DFT results

L12 Pt3Ti in Pm-3m, No. 221, substitutional scandium on the platinum site (Sc_Pt), 1-in-24 replacement; DFT-PBEsol; substitutional energy 0.08 eV
ScY12La3 in P4/mmm, No. 123, neutral vacancy on the lanthanum sublattice (V_La) (site 2 of 2), 32-atom supercell, referenced to the pure elements; DFT-r2SCAN; formation energy 1.94 eV
HfZrAg in I4mm, (110) surface, 4.5 Å film; r2SCAN+SOC (remark: doubtful: it includes the strain energy of another functional's geometry); E_surf 1.83 J/m2
Sn2Cu9Sb in C2/m, No. 12; DFT-r2SCAN; near-Fermi-level density of states (DOS, window half-width ≈ 0.4 eV) 0.271 states/eV per atom
Pt3Ti5 in P-4m2, No. 115, neutral vacancy on the titanium sublattice (V_Ti) (6-fold site), simulation box of 32 atoms; DFT-r2SCAN (remark: doubtful: the result may have an error that comes from the set-up or the analysis); average outward displacement of the defect's nearest neighbors 0.034 Å
TiCr2O4 in C2/c, No. 15; PBEsol+DMFT; maximum dynamically screened moment of a d shell in the paramagnetic state 3.850 μ_B; largest equal-time local magnetic moment of any d shell 3.917 μ_B
Ni8P in I4/mmm, (110) surface, 10.3 Å film; DFT-PBEsol; calculated band-gap energy 0.00 eV
CrB-type strontium monogermanide, substitutional barium on the strontium site (Ba_Sr), 1-in-16 replacement; DFT (LDA); near-Fermi-level density of states (DOS, window half-width ≈ 0.4 eV) 0.388 states/eV per atom
BaO, (10-10) film, about 8 Å thick, with Pb for the outermost Ba; DFT-r2SCAN; E_vac − E_VBM 4.63 eV
Au2SiTe4(101) surface in I-42m, No. 121, film 15.6 angstroms in thickness; DFT-r2SCAN; average nearest-neighbour interatomic distance 2.567 Å; separation of the film's two opposite outermost atomic planes 14.61 Å; minimum interatomic distance 2.485 Å
ordered Sn0.5Ge0.25Si0.25 in Pm, No. 6; PET-OMAD-S (machine-learned potential); average volume per atom 27.5 Å^3/atom
Au7Pd4 in P-1, No. 2; DFT (LDA); calculated band-gap energy 0.00 eV